Simulation summary

Q: What does r2SCAN meta-GGA give for an H atom (neighbours In at 1.88 Å (which has 4 O), In at 1.93 Å (5 O); nearest O at 2.67 and 2.71 Å) at an O vacancy holding one H (charge +1; as H on metal; the missing O was bonded to 4 In; nearest metals In at 1.9 Å, In at 2.2 Å, In at 2.2 Å, In at 2.7 Å and In at 3.4 Å) in non-crystalline In2O3 (remark: such values missed their lab check, which had only other elements; a learned potential made the glass)?
A: The C_Q(²H) is 0.055 MHz and the electric-field-gradient (EFG) asymmetry η is 0.28.

Q: What does HSE06 on r2SCAN geometries give for an H atom (neighbours In at 1.77 Å (which has 4 O), In at 2.26 Å (5 O); nearest O at 2.76 and 2.83 Å) at an O vacancy holding two H (charge +2; as one H on metal and a hydroxyl; the missing O was bonded to 4 In; nearest metals In at 2.1 Å, In at 2.3 Å, In at 2.3 Å, In at 2.7 Å and Zn at 3.7 Å) in non-crystalline In-Zn oxide of metal composition In:Zn = 2:1 (remark: such values missed their lab check, which had only other elements; a learned potential made the glass)?
A: The C_Q(²H) is 0.064 MHz and the electric-field-gradient (EFG) asymmetry η is 0.10.

Task: estimate the r2SCAN meta-GGA result for an H atom (neighbours Ga at 1.64 Å (which has 3 O), In at 1.91 Å (4 O); nearest O at 2.29 and 2.40 Å) at an O vacancy holding one H (charge -1; as H on metal; the missing O was bonded to 1 In and 3 Ga; nearest metals In at 1.5 Å, Ga at 1.7 Å, Ga at 2.1 Å, Ga at 2.7 Å and Ga at 3.0 Å) in amorphous In-Ga oxide (In:Ga = 1:1) (remark: such values missed their lab check, which had only other elements; a learned potential made the glass; metals trap two of the electrons, and in HSE06 such forms are almost never as stable as charge +1; includes a lasting rearrangement of the glass).
Answer: C_Q(²H) 0.074 MHz and electric-field-gradient (EFG) asymmetry η 0.39

Q: What does LAK on r2SCAN geometries give for an H atom (of a hydroxyl; nearest O at 0.969 and 2.34 Å; its O has Zn at 1.99 Å (which has 4 O), Ga at 2.05 Å (6 O), Zn at 2.08 Å (5 O)) at interstitial H (charge +1; as a hydroxyl; nearest metals Zn at 2.3 Å, Ga at 2.5 Å, Zn at 2.5 Å, In at 2.7 Å and Ga at 2.9 Å) in a-InGaZnO (In:Ga:Zn = 2:1:2) (remark: such values missed their lab check, which had only other elements; a learned potential made the glass)?
A: The C_Q(²H) is 0.289 MHz and the electric-field-gradient (EFG) asymmetry η is 0.07.

Q: What does LAK on r2SCAN geometries give for an H atom (neighbours Ga at 1.68 Å (which has 4 O), In at 2.17 Å (4 O); nearest O at 2.59 and 2.62 Å) at an O vacancy holding two H (charge +2; as one H on metal and a hydroxyl; the missing O was bonded to 2 In and 1 Ga; nearest metals Ga at 1.8 Å, In at 2.3 Å, In at 2.4 Å, Zn at 3.4 Å and Zn at 3.7 Å) in a-InGaZnO (In:Ga:Zn = 5:1:6) (remark: such values missed their lab check, which had only other elements; a learned potential made the glass)?
A: The C_Q(²H) is 0.063 MHz and the electric-field-gradient (EFG) asymmetry η is 0.21.

Q: What does r2SCAN meta-GGA give for an H atom (neighbours Zn at 1.66 Å (which has 3 O), In at 2.37 Å (5 O); nearest O at 2.57 and 2.64 Å) at an O vacancy with one H 2.5 Å away (charge -1; as H on metal; the missing O was bonded to 1 In and 3 Zn; the metals nearest to the vacant site are In at 1.6 Å, Zn at 1.8 Å, Zn at 1.8 Å, Zn at 2.1 Å and In at 3.4 Å) in non-crystalline In-Zn oxide of metal composition In:Zn = 1:2 (remark: such values missed their lab check, which had only other elements; a learned potential made the glass; it may ionize in a larger cell; metals trap two of the electrons, and in HSE06 such forms are almost never as stable as charge +1)?
A: The C_Q(²H) is 0.048 MHz and the electric-field-gradient (EFG) asymmetry η is 0.14.

Task: estimate the HSE06 on r2SCAN geometries result for an H atom (of a hydroxyl; nearest O at 1.002 and 1.64 Å; its O has In at 2.22 Å (which has 5 O), In at 2.26 Å (5 O), In at 2.27 Å (6 O)) at interstitial H (charge +1; as a hydroxyl; nearest metals In at 2.5 Å, In at 2.6 Å, In at 2.7 Å, In at 2.8 Å and Zn at 2.9 Å) in amorphous In-Zn oxide (In:Zn = 5:1) (remark: such values missed their lab check, which had only other elements; a learned potential made the glass).
Answer: C_Q(²H) 0.188 MHz and electric-field-gradient (EFG) asymmetry η 0.06

Task: estimate the HSE06 on r2SCAN geometries result for an H atom (neighbours Ga at 1.54 Å (which has 3 O); nearest O at 2.37 and 2.38 Å) at an O vacancy with one H 3.4 Å away (charge -1; as H on metal; the missing O was bonded to 2 In, 1 Ga and 1 Zn; the metals nearest to the vacant site are In at 1.9 Å, In at 1.9 Å, In at 2.5 Å, Zn at 2.5 Å and Ga at 3.3 Å) in a-InGaZnO (In:Ga:Zn = 3:1:1) (remark: such values missed their lab check, which had only other elements; a learned potential made the glass; metals trap two of the electrons, and in HSE06 such forms are almost never as stable as charge +1).
Answer: C_Q(²H) 0.080 MHz and electric-field-gradient (EFG) asymmetry η 0.10

Task: estimate the r2SCAN meta-GGA result for an H atom (neighbours Zn at 1.75 Å (which has 3 O), Zn at 1.79 Å (3 O), Zn at 1.90 Å (4 O); nearest O at 2.54 and 2.55 Å) at interstitial H (charge -1; as H on metal; nearest metals Zn at 1.7 Å, Zn at 1.8 Å, Zn at 1.9 Å, Zn at 2.6 Å and Zn at 3.3 Å) in non-crystalline Ga-Zn oxide of metal composition Ga:Zn = 1:2 (remark: such values missed their lab check, which had only other elements; a learned potential made the glass; usually not the lowest form at this charge).
Answer: C_Q(²H) -0.039 MHz and electric-field-gradient (EFG) asymmetry η 0.54

Q: What does HSE06 on r2SCAN geometries give for an H atom (of a hydroxyl; nearest O at 0.984 and 1.70 Å; its O has Ga at 1.98 Å (which has 5 O), In at 2.11 Å (4 O)) at interstitial H (charge -1; as a hydroxyl; nearest metals Ga at 2.4 Å, In at 2.6 Å, Ga at 2.6 Å, Ga at 2.9 Å and In at 3.2 Å) in non-crystalline In-Ga oxide of metal composition In:Ga = 1:5 (remark: such values missed their lab check, which had only other elements; a learned potential made the glass; metals trap two of the electrons, and in HSE06 such forms are almost never as stable as charge +1; includes a lasting rearrangement of the glass)?
A: The C_Q(²H) is 0.230 MHz and the electric-field-gradient (EFG) asymmetry η is 0.08.

Q: What does HSE06 on r2SCAN geometries give for an H atom (neighbours Ga at 1.65 Å (which has 4 O), Zn at 1.69 Å (3 O); nearest O at 2.63 and 2.64 Å) at an O vacancy holding one H (charge +1; as H on metal; the missing O was bonded to 2 Ga and 1 Zn; nearest metals Zn at 1.7 Å, Ga at 1.8 Å, Ga at 3.1 Å, Ga at 3.3 Å and Ga at 3.3 Å) in non-crystalline Ga-Zn oxide of metal composition Ga:Zn = 2:1 (remark: such values missed their lab check, which had only other elements; a learned potential made the glass)?
A: The C_Q(²H) is 0.085 MHz and the electric-field-gradient (EFG) asymmetry η is 0.26.

Q: What does HSE06 on r2SCAN geometries give for an H atom (of a hydroxyl; nearest O at 0.978 and 2.08 Å; its O has In at 2.15 Å (which has 5 O), In at 2.34 Å (6 O), In at 2.52 Å (5 O)) at interstitial H (charge +1; as a hydroxyl; nearest metals In at 2.6 Å, In at 2.7 Å, In at 2.8 Å, In at 2.9 Å and Ga at 3.1 Å) in a-InGaZnO (In:Ga:Zn = 4:2:3) (remark: such values missed their lab check, which had only other elements; a learned potential made the glass)?
A: The C_Q(²H) is 0.261 MHz and the electric-field-gradient (EFG) asymmetry η is 0.06.

Q: What does HSE06 on r2SCAN geometries give for an H atom (neighbours Zn at 1.77 Å (which has 2 O), Zn at 1.95 Å (4 O), Zn at 2.05 Å (2 O); nearest O at 2.55 and 2.73 Å) at an O vacancy with one H 2.6 Å away (charge -1; as H on metal; the missing O was bonded to 1 Ga and 2 Zn; the metals nearest to the vacant site are Zn at 1.4 Å, Zn at 1.5 Å, Zn at 1.8 Å, Ga at 2.5 Å and Zn at 2.9 Å) in amorphous Ga-Zn oxide (Ga:Zn = 1:5) (remark: such values missed their lab check, which had only other elements; a learned potential made the glass; it may ionize in a larger cell; metals trap two of the electrons, and in HSE06 such forms are almost never as stable as charge +1)?
A: The C_Q(²H) is 0.032 MHz and the electric-field-gradient (EFG) asymmetry η is 0.58.

Task: estimate the HSE06 on r2SCAN geometries result for an H atom (of a hydroxyl; nearest O at 0.984 and 1.72 Å; its O has Ga at 1.94 Å (which has 4 O), In at 2.13 Å (6 O)) at interstitial H (charge -1; as a hydroxyl; nearest metals Ga at 2.5 Å, In at 2.6 Å, Ga at 2.8 Å, In at 2.9 Å and Ga at 2.9 Å) in non-crystalline In-Ga oxide of metal composition In:Ga = 1:2 (remark: such values missed their lab check, which had only other elements; a learned potential made the glass; metals trap two of the electrons, and in HSE06 such forms are almost never as stable as charge +1; includes a lasting rearrangement of the glass).
Answer: C_Q(²H) 0.231 MHz and electric-field-gradient (EFG) asymmetry η 0.10

Task: estimate the HSE06 on r2SCAN geometries result for an H atom (of a hydroxyl; nearest O at 0.973 and 1.88 Å; its O has Zn at 1.93 Å (which has 5 O), In at 2.10 Å (6 O)) at interstitial H (charge +1; as a hydroxyl; nearest metals Zn at 2.6 Å, Ga at 2.8 Å, In at 2.8 Å, In at 2.8 Å and Ga at 2.9 Å) in amorphous In-Ga-Zn oxide (In:Ga:Zn = 2:1:3) (remark: such values missed their lab check, which had only other elements; a learned potential made the glass; includes a lasting rearrangement of the glass).
Answer: C_Q(²H) 0.263 MHz and electric-field-gradient (EFG) asymmetry η 0.06

Q: What does r2SCAN meta-GGA give for an H atom (of a hydroxyl; nearest O at 0.988 and 1.89 Å; its O has Ga at 1.88 Å (which has 4 O), In at 2.15 Å (6 O)) at interstitial H (charge +1; as a hydroxyl; nearest metals Ga at 2.4 Å, In at 2.5 Å, Ga at 2.5 Å, Ga at 2.8 Å and Ga at 3.0 Å) in a-InGaZnO (In:Ga:Zn = 2:3:1) (remark: such values missed their lab check, which had only other elements; a learned potential made the glass; includes a lasting rearrangement of the glass)?
A: The C_Q(²H) is 0.223 MHz and the electric-field-gradient (EFG) asymmetry η is 0.06.

Q: What does LAK on r2SCAN geometries give for an H atom (neighbours Ga at 1.78 Å (which has 4 O), In at 1.85 Å (5 O); nearest O at 2.32 and 2.47 Å) at an O vacancy holding two H (charge 0; as two H on metals; the missing O was bonded to 2 In, 1 Ga and 1 Zn; nearest metals Zn at 1.7 Å, Ga at 2.0 Å, In at 2.8 Å, In at 2.8 Å and In at 3.2 Å) in a-InGaZnO (In:Ga:Zn = 3:2:1) (remark: such values missed their lab check, which had only other elements; a learned potential made the glass; includes a lasting rearrangement of the glass)?
A: The C_Q(²H) is 0.072 MHz and the electric-field-gradient (EFG) asymmetry η is 0.11.

Q: What does LAK on r2SCAN geometries give for an H atom (of a hydroxyl; nearest O at 0.967 and 2.69 Å; its O has Zn at 2.07 Å (which has 4 O), Zn at 2.07 Å (4 O), In at 2.26 Å (6 O)) at an O vacancy holding two H (charge +2; as one H on metal and a hydroxyl; the missing O was bonded to 4 In; nearest metals In at 2.1 Å, In at 2.3 Å, In at 2.3 Å, In at 2.6 Å and Ga at 3.5 Å) in a-InGaZnO (In:Ga:Zn = 3:1:2) (remark: such values missed their lab check, which had only other elements; a learned potential made the glass)?
A: The C_Q(²H) is 0.304 MHz and the electric-field-gradient (EFG) asymmetry η is 0.02.

Q: What does r2SCAN meta-GGA give for an H atom (of a hydroxyl; nearest O at 0.970 and 2.13 Å; its O has In at 2.16 Å (which has 6 O), In at 2.22 Å (5 O), In at 2.46 Å (6 O)) at interstitial H (charge +1; as a hydroxyl; nearest metals In at 2.5 Å, In at 2.6 Å, In at 2.6 Å, In at 2.8 Å and In at 3.1 Å) in amorphous In-Ga-Zn oxide (In:Ga:Zn = 10:1:1) (remark: such values missed their lab check, which had only other elements; a learned potential made the glass; includes a lasting rearrangement of the glass)?
A: The C_Q(²H) is 0.284 MHz and the electric-field-gradient (EFG) asymmetry η is 0.04.

Task: estimate the r2SCAN meta-GGA result for an H atom (neighbours Zn at 1.65 Å (which has 4 O), Zn at 1.77 Å (5 O); nearest O at 2.38 and 2.58 Å) at interstitial H (charge -1; as H on metal; nearest metals Zn at 1.7 Å, Zn at 1.8 Å, Zn at 2.4 Å, Zn at 3.0 Å and Zn at 3.3 Å) in non-crystalline In-Zn oxide of metal composition In:Zn = 1:3 (remark: such values missed their lab check, which had only other elements; a learned potential made the glass; it may ionize in a larger cell; usually not the lowest form at this charge).
Answer: C_Q(²H) 0.061 MHz and electric-field-gradient (EFG) asymmetry η 0.24

Q: What does r2SCAN meta-GGA give for an H atom (neighbours Ga at 1.63 Å (which has 3 O), Zn at 1.90 Å (3 O); nearest O at 2.84 and 2.92 Å) at an O vacancy holding one H (charge +1; as H on metal; the missing O was bonded to 1 Ga and 2 Zn; nearest metals Ga at 1.7 Å, Zn at 2.0 Å, Zn at 2.2 Å, Zn at 2.9 Å and Zn at 3.8 Å) in amorphous Ga-Zn oxide (Ga:Zn = 1:1) (remark: such values missed their lab check, which had only other elements; a learned potential made the glass)?
A: The C_Q(²H) is 0.066 MHz and the electric-field-gradient (EFG) asymmetry η is 0.31.

Q: What does LAK on r2SCAN geometries give for an H atom (of a hydroxyl; nearest O at 0.985 and 1.76 Å; its O has Ga at 1.89 Å (which has 4 O), Ga at 2.05 Å (5 O)) at interstitial H (charge -1; as a hydroxyl; nearest metals Ga at 2.3 Å, Ga at 2.3 Å, Ga at 2.4 Å, Ga at 2.5 Å and Ga at 2.9 Å) in non-crystalline Ga2O3 (remark: such values missed their lab check, which had only other elements; a learned potential made the glass; metals trap two of the electrons; includes a lasting rearrangement of the glass)?
A: The C_Q(²H) is 0.221 MHz and the electric-field-gradient (EFG) asymmetry η is 0.12.

Task: estimate the r2SCAN meta-GGA result for an H atom (neighbours Zn at 1.83 Å (which has 3 O), In at 2.00 Å (5 O), Zn at 2.21 Å (4 O); nearest O at 2.62 and 2.67 Å) at an O vacancy holding one H (charge -1; as H on metal; the missing O was bonded to 1 In, 1 Ga and 2 Zn; nearest metals Zn at 1.9 Å, Zn at 2.0 Å, Ga at 2.2 Å, In at 2.2 Å and Ga at 3.4 Å) in a-InGaZnO (In:Ga:Zn = 1:4:1) (remark: such values missed their lab check, which had only other elements; a learned potential made the glass; metals trap two of the electrons, and in HSE06 such forms are almost never as stable as charge +1; includes a lasting rearrangement of the glass).
Answer: C_Q(²H) 0.036 MHz and electric-field-gradient (EFG) asymmetry η 0.41

Q: What does LAK on r2SCAN geometries give for an H atom (of a hydroxyl; nearest O at 0.967 and 2.42 Å; its O has Ga at 1.88 Å (which has 4 O), In at 2.14 Å (4 O)) at two interstitial H from a split H2 (charge 0; as one H on metal and a hydroxyl; the metals nearest to either H are Zn at 1.9 Å, In at 1.9 Å, Ga at 2.4 Å, In at 2.5 Å and Zn at 3.2 Å) in low-density amorphous InGaZnO4 (4.75 g/cm³) (remark: such values missed their lab check, which had only other elements; a learned potential made the glass)?
A: The C_Q(²H) is 0.297 MHz and the electric-field-gradient (EFG) asymmetry η is 0.10.